DFT results

Compound  Space group  Method  Result
CoF6KRb2  No. 12  r2SCAN+U  mean Bader basin volume (Rb) 26.2 Å³; mean Bader basin volume (K) 17.5 Å³; mean Bader basin volume (Co) 7.1 Å³; mean Bader basin volume (F) 15.7 Å³
Br3SrTl  No. 11  r2SCAN+rVV10  mean Bader basin volume (Tl) 32.1 Å³; mean Bader basin volume (Sr) 19.7 Å³; mean Bader basin volume (Br) 40.7 Å³
Ag5Al4Ca2  No. 69  r2SCAN  mean Bader basin volume (Ca) 15.4 Å³; mean Bader basin volume (Ag) 27.3 Å³; mean Bader basin volume (Al) 15.3 Å³
antimony(III) fluoride  No. 44  r2SCAN+rVV10  mean Bader basin volume (Sb) 18.8 Å³; mean Bader basin volume (F) 14.2 Å³